Computed values

Formula	Space group	System	Method	Remark	Engineering shear strain at peak shear stress [%]
LiNbO3 (lithium niobate)	R3c	structure type LiNbO3, shear plane (0001), shear direction [1-100], other σij = 0	PBEsol	not checked against measurements	14
Ir (iridium)	Fm-3m	shear plane (110), shear direction [1-10], remaining stresses zero	PBEsol	not checked against measurements; in r2SCAN an instability sets in before the peak	26.3
Ga2O3 (gallium oxide)	C2/m	β-Ga2O3 structure, b < c < a, β = 104°, (100)[001] shear, other stress components relaxed	PBEsol	not checked against measurements; the crystal gives way abruptly	22.8
ZrB2 (zirconium diboride)	P6/mmm	structure type AlB2, shear plane (11-22), shear direction [-1-123], other σij = 0	r2SCAN	not checked against measurements	31.5
MgO (magnesium oxide)	Fm-3m	shear plane (111), shear direction [1-10], remaining stresses zero	r2SCAN	not checked against measurements; in r2SCAN an instability sets in before the peak	26.2
Si (silicon)	Fd-3m	shear plane (111), shear direction [-1-12], remaining stresses zero	RPBE	not checked against measurements; in r2SCAN an instability sets in before the peak	22.8
GaN (gallium nitride)	P63mc	hexagonal wurtzite, shear plane (0001), shear direction [1-100], cell otherwise free to deform	PBEsol	not checked against measurements	33.1
Rh (rhodium)	Fm-3m	shear plane (111), shear direction [1-10], remaining stresses zero	PBEsol	not checked against measurements	15.3